Simulation summary

Mo3WS8 in Imm2 ((010)-plane biaxial strain: -1.5%) was studied in PBE+D3(BJ), where its volume equals 16.9 Å³ per atom.
Within r²SCAN, B2 NiMn in Pm-3m is found to have an elastic stiffness c12 of 118.0 GPa, an elastic stiffness c13 of 144.5 GPa, an elastic stiffness c33 of 173.5 GPa, an elastic stiffness c44 of 123.4 GPa, a largest local magnetic moment (spin contribution) of 3.834 μB and a Poisson's ratio from the Hill-averaged bulk and shear moduli of 0.326.
Within r²SCAN, FeAgBaF6 in P-31c is found to have a total magnetic moment per atom of 0.56 μB/atom.
Within HSE, CsRbAgSbCl6 in F-43m is found to have a computed E_gap of 2.17 eV.
Within r²SCAN, rock-salt MgO ((001)-plane biaxial strain: -2.4%) is found to have a directionally averaged hole effective mass (harmonic mean) of 0.947 m₀.
Within GGA-PBEsol, Zn5CdO6 in Pmm2 ((001) in-plane biaxial strain of +2.4%, no out-of-plane cell relaxation) is found to have a me* of 0.08 m₀.
Within PET-OMat-S (machine-learned potential), WNb2Ta2Si5 in R-3m is found to have a G_VRH of 48.48 GPa, a VRH Young's modulus of 131.5 GPa, an elastic stiffness c11 of 217.8 GPa, an elastic stiffness c12 of 99.90 GPa, an elastic stiffness c13 of 139.1 GPa and an elastic stiffness c33 of 179.3 GPa.
Within DFT-LDA, graphite (C) in P63/mmc is found to have a computed E_gap of 0.00 eV. When it is measured, the band gap is 0.0 eV (graphite, 0 K).
VNbO4 in Cmmm was studied in r²SCAN, where its volume equals 11.0 Å³ per atom.
NdNaO2 in I41/amd was studied in r²SCAN (remark: not the ground state), where its volume equals 15.1 Å³ per atom.
HfAl2CdO6 in P-3m1 ((0001)-plane biaxial strain: -1.5%) was studied in GGA-PBE, where its out-of-plane strain ε⊥ for the (0001) orientation equals 1.567 %.
Ca4PBiO in I4mm (on the lattice of Ca4AsBiO) was studied in r²SCAN, where its computed lowest direct bandgap equals 1.590 eV.